Crystal, Space group, Functional, Maximum zone-centre phonon frequency ω_max of the modelled cell [cm^-1], Enthalpy of mixing ΔH_mix from the C2/m end members Sn4AsI5 and Sn4AsBr5 [meV per atom]
Sn4AsIBr4, Cm, HSE, 165.2, 1.078